DFT results

According to GGA-PBE, Ni₃Zn₃Sn₂ (space group Pmm2) (uniaxial strain ε = +2% along [001]) has a cell volume per atom of 15 Å^3/atom.

According to MACE-MPA-0 (machine-learned potential), TaWCo₃Cu (space group R3m) ((0001) plane strained biaxially by +1%) has a cell volume per atom of 13 Å^3/atom.

At the r²SCAN level, a two-dimensional (2D) nanosheet of In₂Ga₂SSe₃ (biaxially strained in plane by +1.2%) shows a mean NN distance of 2.528 Å, an out-of-plane distance between the outermost atoms of 5.069 Å, a minimum distance from Ga to its nearest neighbors of 2.510 Å and a maximum first-shell bond length around gallium of 2.625 Å.

At the GGA-PBE level, GeSi₂ (space group C2/c) ((001) plane strained biaxially by -1.2%) shows an a-axis lattice constant of 11.61 Å, a lattice constant b of 6.706 Å, a cell length c of 7.566 Å, a theoretical density of 3.382 g cm⁻³, a mean NN distance of 2.361 Å and a minimum distance from Si to its nearest neighbors of 2.338 Å.

According to SevenNet-l3i5 (machine-learned potential), MnRu₃B₂C₂ (space group P6̄m2) (remark: without LO-TO splitting) has a highest optical phonon frequency at Γ of 697 cm⁻¹.

At the PET-OMAD-S (machine-learned potential) level, GeSiO₄ (space group P2₁/c) (uniaxial strain ε = -1.5% along [001]) shows a strain energy E_s of 1.973 meV/atom and a σ_uniaxial (tensile > 0) of -4.962 GPa.

According to MACE-MPA-0 (machine-learned potential), InBi (space group R3̄m) has a compression modulus of 38 GPa.

At the r²SCAN level, a two-dimensional (2D) nanosheet of Zr₂VWTe₈ (remark: not the ground state) shows a near-Fermi-level density of states (DOS, window half-width ≈ 0.2 eV) of 0.416 states/eV per atom and a spin polarisation of the electronic states near the Fermi level of 26.16 %.